ordered ZrS0.5SeTe0.5 [Cm, monoclinic], uniaxial strain ε = -1% along [010]
functional: rVV10
softest optical mode frequency at q = 0 (negative if unstable): 61.07 cm-1

InGa2AlP4 [P-42m]
functional: hybrid DFT (HSE06)
softest optical mode frequency at q = 0 (negative if unstable): 86.97 cm-1

Ag3SO4F [P-43m]
functional: r2SCAN+D4
softest optical mode frequency at q = 0 (negative if unstable): 21.58 cm-1
ε∞ (isotropic average): 3.449
long-wavelength index of refraction (isotropic average): 1.857
birefringence Δn (ne − no): 0.000

PtGe2 [Fm-3m, cubic]
functional: HSE12s
softest optical mode frequency at q = 0 (negative if unstable): 167.4 cm-1